DFT results

r2SCAN+rVV10 with HSE06 band edges predicts that the hexagonal InGaO₃(112̄0)/cubic InP(110) interface has a valence offset (film less substrate) of -1.96 eV and a conduction offset (film less substrate) of -0.0410 eV. r2SCAN+rVV10 with HSE06 band edges predicts that a vertical BiOCl/In2Se3-tet heterostructure of monolayers (remark: this method failed a lab check: barrier for holes) has a hole barrier from the lower sheet into the upper of 2.69 eV.